{"compound": "interstitial O near the interface of Si4O5N2 on Si(001)", "system": "0.9 Å into the Si from interface 2, bonded to 2 Si at charge 0", "method": "r²SCAN", "remark": "one site in one model; shallow levels aren't counted", "stable charge across the gap of Si [e]": 0.00}
{"compound": "interstitial O near the interface of HfO2/SiO2 on Si(001)", "system": "1.4 Å into the amorphous SiO2 from interface 1, the upper (001) face of Si against SiO2, bonded to 2 Si at charge 0", "method": "r²SCAN", "remark": "one site in one model; shallow levels aren't counted; the defect moves or rebonds away from this site", "stable charge across the gap of Si [e]": 0.00}
{"compound": "interface model 3 of SiO2 on Si(001)", "system": "Si dangling bond (backed by three Si, a centre of the Pb family) with added F near the interface, depth in Si = 0.9 Å, relative to interface 1", "method": "r²SCAN", "remark": "one site in one model; shallow levels aren't counted; a lower structure may be missing", "stable charge across the gap of Si [e]": 0.00}
{"compound": "V_O near the HfO2/Si(001) interface", "system": "0.3 Å into the amorphous HfO2 from interface 1, the upper (001) face of Si against HfO2", "method": "TASK", "remark": "one site in one model; shallow levels aren't counted; the defect moves or rebonds away from this site; a nearby site is lower", "stable charge across the gap of Si [e]": 0.00}
{"compound": "N dangling bond (back-bonded to two Si atoms) with added H near the Si2N2O/Si(001) interface", "system": "a-Si2N2O side of interface 2, d = 3.2 Å", "method": "HSE06", "remark": "one site in one model; shallow levels aren't counted; a lower structure may be missing", "stable charge across the gap of Si [e]": 0.00}